Crystal	Symmetry	Method	Computed band-gap energy [eV]
CaZn2F6	P-31m	HSE06	7.25
tetragonal AgZn₂GaSe₄	I-42m, no. 121	an optimally tuned hybrid with spin-orbit coupling	2.19
MnGe2Se4	R-3m	HSE06	0.00
ZnGaAsS	R3m	DD-r²SCANH with spin-orbit coupling	2.05